formula & symmetry & theory & remark & energy of mixing from ScRh and ScRu in the Pm-3m structure [meV/atom] \\
\hline
Rh1 Ru2 Sc3 & P3̄m1, trigonal & optB88-vdW & doubtful: it includes the strain energy of another functional's geometry & -24.68 \\